DFT results

r2SCAN+rVV10 run on unsupported 6-cation-layer Hf0.5Zr0.5O2 (101) slab cleaved from the tetragonal P42/nmc phase, hkl for a, b, c = 3.6, 3.6, 5.2 Å, Hf and Zr on alternating planes, no adsorbates, 1 Ca_Hf and 1 V_O in each 45 Å² surface cell, dopants in cation layer 1 (remark: not checked against measurements; the doped film is only metastable; the k-mesh can miss a band edge) finished: ionization energy (IE) on the side nearer the dopant atoms = 6.49 eV, energy from the valence band maximum to the vacuum level at the far face = 6.99 eV, dopant-side electron affinity = 2.26 eV, EEA at the face opposite the dopant side = 2.76 eV, theoretical band-gap energy (counting any surface states) = 4.23 eV
r²SCAN run on junction of amorphous HfO2 and amorphous SiO2 between TiN(001) slabs with its oxygen content raised by 1.7 atoms per square nanometer, Ti atom (bonded to 6 N at 1.72 to 2.54 Å; bonded to the added N; 0.4 Å outside the electrode's outer plane against the amorphous SiO2) at N on O's site (2.1 Å into the amorphous SiO2 from the electrode's outer plane) in a stack (remark: one small model of the interface; the stack has a lower, rebuilt form) finished: ground-state QTAIM charge of Ti = 1.98 e
rev-vdW-DF2 run on in-plane Cl_Se + V_Se pair in a suspended 2H-MoSe2 monolayer finished: charge state with the lowest formation energy at midgap EF = 0.00 e
harmonic transition-state theory on r2SCAN+rVV10//rev-vdW-DF2 run on SiHOCH3* scission to SiOCH3* + H* on Si-terminated ZrSi2 (021) (axis convention c < a < b) (remark: the same calculation in rev-vdW-DF2 missed its lab check on barriers; the barrier may be too low, as DFT didn't follow the whole path) finished: decadic logarithm of the forward rate coefficient in s⁻¹ at 200 °C = 11.8, decadic logarithm of the forward rate coefficient in s⁻¹ at 300 °C = 12.2, decadic logarithm of the forward rate coefficient in s⁻¹ at 400 °C = 12.5, 300 °C reverse rate constant per site at unit coverages, log10(k/s⁻¹) = 4.8
HSE run on interstitial H near the interface of HfSiO4 on Si(001), 0.1 Å into the amorphous HfSiO4 from interface 2, the lower (001) face of Si against HfSiO4, bonded to 2 Si at charge +1, bonded to 1 Si at charge -1, Fermi level at the VBM of Si, against H2 molecules (remark: one site in one model; not checked against measurements) finished: formation energy (q = +1) = 0.22 eV, formation energy (q = 0) = 1.00 eV, formation energy (q = -1) = 1.69 eV
r2SCAN+rVV10 run on supported Nb_2 cluster on bare TaC(100), lowest-energy structure lying parallel to the surface finished: shortest Nb-Nb distance in the cluster = 2.32 Å, nearest-neighbour distance to surface C = 2.06 Å, cluster net charge from Bader analysis = 0.66 e, net Hirshfeld spin moment of the cluster = 0.4 μB, cluster–substrate binding energy excluding the relaxation of the detached cluster (positive = bound) = 7.43 eV
HSE06 on r2SCAN geometries run on amorphous In-Ga-Zn oxide (In:Ga:Zn = 10:1:1), O atom (bonded to 3 In and 1 Ga; 3.81 Å from the defect) at interstitial H (charge -1; as H on metal; nearest metals In at 1.9 Å, In at 2.1 Å, Ga at 2.3 Å, Ga at 2.6 Å and In at 2.8 Å) (remark: such values missed their lab check; a learned potential made the glass; usually not the lowest form at this charge) finished: ¹⁷O QCC (C_Q) = -2.31 MHz
RPBE run on Ge dangling bond back-bonded to two Ge and one O near the GeO2/Ge(001) interface, 0.9 Å into the Ge from interface 1, total charge 0, reaction: Ge-H + NH3 → Ge-NH2 + H2 (remark: one path at one site in one model; the bonds that change differ from those named; an end point may not be fully relaxed; may include a change elsewhere in the stack; more than one step, with one saddle converged; not checked against measurements) finished: activation energy of the reverse reaction = 1.75 eV
RPBE on rescaled r2SCAN geometries run on CoSi2 [Fm-3m, No. 225], free-standing (100) nanofilm (thickness 1.24 nm), thickness 9 atomic layers, two Si-terminated surfaces, plus an ordered top-side O adlayer, areal density 7.1 at./nm² (remark: not checked against measurements) finished: [E(slab + n O) − E(slab) − (n/2) E(O2)]/n without ZPE = -2.90 eV
ωB97M-V//ωB97X-D3(BJ) run on gas-phase ligand exchange SiH2Cl2 + SiH4 → 2 SiH3Cl (remark: not checked against measurements) finished: ΔHr(T = 298 K) = 7.7 kJ mol⁻¹, ΔG_rxn (100 °C, 1 bar) = 4.0 kJ mol⁻¹, ΔG_rxn (200 °C, 1 bar) = 3.0 kJ mol⁻¹, ΔG_rxn (300 °C, 1 bar) = 2.1 kJ mol⁻¹, ΔG_rxn (400 °C, 1 bar) = 1.1 kJ mol⁻¹
r²SCAN run on beta-Ga2O3, Li_Ga-Li_Ga pair, q = 0, 4-fold coordinated Ga site, host Ga–O bond lengths 1.84–1.87 Å (remark: such values missed their lab check) finished: initial-state O 1s core-level binding-energy shift relative to the perfect crystal, averaged over 4 atoms 1.8 Å from the defect center = 2.54 eV, initial-state O 1s core-level binding-energy shift relative to the perfect crystal, averaged over 2 atoms 2.2 Å from the defect center = -0.97 eV, initial-state O 1s core-level binding-energy shift relative to the perfect crystal, averaged over 2 atoms 3.6 Å from the defect center = -1.28 eV
BEEF-vdW on rev-vdW-DF2 geometries run on uncovered (110) surface of SnO2 with the rutile structure, ordered monolayer of the thiol C6H5F9S (R-SH → RS* + H*, R = 1H,1H,2H,2H-perfluorohexyl, H* on a surface anion), coverage 2.33 molecules nm⁻², 1 per surface cell (remark: not checked against measurements; sensitive to the slab's thickness) finished: per-molecule reaction energy ΔEr (from the uncoated surface and gaseous reactant, ΔEr < 0 favorable) = -2.04 eV
r²SCAN run on amorphous In-Ga oxide (In:Ga = 2:1), Ga atom (bonded to 5 O; 2.82 Å from the defect) at interstitial H (charge -1; as a hydroxyl; nearest metals Ga at 2.5 Å, In at 2.6 Å, In at 2.7 Å, Ga at 2.8 Å and In at 3.5 Å) (remark: such values missed their lab check; a learned potential made the glass; it may ionize in a larger cell; metals trap two of the electrons, and in HSE06 such forms are almost never as stable as charge +1; the sign means little, as η is near 1) finished: ⁷¹Ga quadrupole coupling C_Q (eQV_zz/h) = 13.9 MHz, asymmetry parameter η of the electric field gradient tensor = 0.93
r²SCAN run on amorphous InGaZnO4 quenched at 3 K/ps, O atom (bonded to 2 Ga and 2 Zn; to 1 Ga and 2 Zn without the defect; 2.81 Å from the defect) at an O vacancy holding two H (charge +2; as one H on metal and a hydroxyl; the missing O was bonded to 2 In and 2 Zn; nearest metals In at 2.1 Å, In at 2.1 Å, Zn at 2.2 Å, Zn at 2.5 Å and Ga at 3.4 Å) (remark: not checked against measurements; a learned potential made the glass; without the cell's charged background, about 0.2 eV higher per unit of positive charge; with the core hole its sign may differ) finished: initial-state ΔBE(O 1s) vs. the O mean in the defect-free film = 0.26 eV, change in the atom's initial-state O 1s binding energy on introducing the defect = 0.48 eV
RPBE//rev-vdW-DF2 run on reaction Pt(MeCp)(CH3)3* + H* → Pt(CH3)3* + MeCpH* on Pt(111), MeCpH: 1-methylcyclopentadiene (remark: this method puts whole depositions too far uphill) finished: reaction energy at infinite separation of the adsorbed species = -1.64 eV
harmonic transition-state theory on r2SCAN+rVV10//rev-vdW-DF2 run on reaction Ru(cymene)(tmm)* + O* → Ru(cyclo[C(C(CH3)2)CHCHC(CH3)CHCH])(tmm)* + OH* on Ru(0001), cymene: p-cymene, tmm: trimethylenemethane (remark: the same calculation in rev-vdW-DF2 missed its lab check on barriers; an adsorbate's ring lies on the surface, and has nearly left its metal; only an estimate, as no saddle converged) finished: 300 °C reverse rate constant per site at unit coverages, log10(k/s⁻¹) = -22.2